Simulation summary

| Crystal | Space group | Case | Method | Remark | Result |
|---|---|---|---|---|---|
| WGe2 | I4/mmm | -1% biaxial strain in the (001) plane | PBEsol | - | electronic density of states near the Fermi level (within about 0.2 eV) 0.297 states/eV per atom; average Fermi velocity 4.783 10⁵ m/s; strain-induced change in total energy 4.135 meV/atom; average in-plane stress (tensile positive) -4.466 GPa |
| rhombohedral Fe$_2$Pd$_2$Al | R-3m, rhombohedral | on the lattice of Fe2Co2Al | PBEsol+SOC | - | electronic density of states near the Fermi level (within about 0.2 eV) 0.823 states/eV per atom; largest atomic spin magnetic moment 2.321 Bohr magnetons; maximum absolute local orbital moment 0.034 Bohr magnetons |
| MgScYAl | F-43m | - | r2SCAN | - | electronic density of states near the Fermi level (within about 0.2 eV) 0.573 states/eV per atom; average Fermi velocity 3.750 10⁵ m/s; G$_H$ 41.63 GPa; VRH-averaged elastic modulus E 102.0 GPa; elastic stiffness c11 87.07 GPa; elastic stiffness c12 49.14 GPa |
| MoGeO2 | R-3m | -2% uniaxial strain along [11-20] | PBEsol | doubtful | electronic density of states near the Fermi level (within about 0.2 eV) 0.335 states/eV per atom |
| cubic ZnPdP | F-43m, cubic | - | SCAN | - | electronic density of states near the Fermi level (within about 0.2 eV) 0.419 states/eV per atom; average Fermi velocity 7.450 10⁵ m/s |
| HfTe | P63mc | - | r2SCAN | doubtful: the k-mesh, or the interpolation on it, may be too coarse | electronic density of states near the Fermi level (within about 0.2 eV) 0.540 states/eV per atom; average Fermi velocity 1.737 10⁵ m/s |
| trigonal GaBNSb | P3m1, trigonal | - | TM | - | electronic density of states near the Fermi level (within about 0.2 eV) 0.133 states/eV per atom; bare in-plane plasma frequency ω$_p$,ab 3.076 eV; product of resistivity and electron mean free path, averaged over directions 39.76 10⁻¹⁶ Ω m²; ρ$_{0λ}$ within the basal plane 31.61 10⁻¹⁶ Ω m² |
| MgTiPtIr | F-43m | - | LDA | - | electronic density of states near the Fermi level (within about 0.2 eV) 0.708 states/eV per atom; average Fermi velocity 4.058 10⁵ m/s |